DFT results

Task: estimate the r2SCAN meta-GGA result for cubic ordered In0.25Al0.75As (space group #215) (anion: As).
Answer: energy of hydrolysis to AsH3 -1.78 eV per H₂O